First-principles data

[LAK on r2SCAN geometries] amorphous InGaZnO4 with a low mass density of 4.75 g cm⁻³, In atom (bonded to 5 O; 2.20 Å from the defect) at an O vacancy holding one H (charge -1; as H on metal; the missing O was bonded to 3 In; nearest metals In at 2.0 Å, In at 2.2 Å, In at 2.3 Å, Ga at 3.2 Å and Zn at 3.6 Å) (remark: such values missed their lab check, which had only other elements; a learned potential made the glass; it may ionize in a larger cell; metals trap two of the electrons, and in HSE06 such forms are almost never as stable as charge +1): ¹¹⁵In C_Q = 331 MHz